At the r2SCAN+rVV10 level, a neutral B atom on Al's site in clean AlN(000-1)-(2×2) with Al adatoms (surface cell area 1.00 nm²) shows a Bader charge of the B atom (in an adatom's place) of 2.14 e, a Bader charge of B in the second atomic layer of 2.15 e, a net Bader charge of the boron atom in the fourth atomic layer of 2.19 e and a net atomic charge of B from Bader analysis, sixth layer of 2.18 e.
According to DFT (r2SCAN), B on O's site in α-Al2O3 [R-3c] has a Bader charge on B for defect charge state q = +4 of 1.68 e and a Bader charge on B for defect charge state q = +3 of 0.95 e.
At the r2SCAN+rVV10 level, a B interstitial in Al₂SbAs [P-4m2] (ordered alloy) shows a Bader charge on B for defect charge state q = +1 of -0.94 e, a Bader charge on B for defect charge state q = 0 of -1.10 e and a Bader charge on B for defect charge state q = -1 of -1.29 e.